Computed values

Na3TeF in No. 221, at p = 2 GPa / r2SCAN meta-GGA (remark: without LO-TO splitting) / maximum zone-center phonon frequency (no LO-TO splitting) 280 cm⁻¹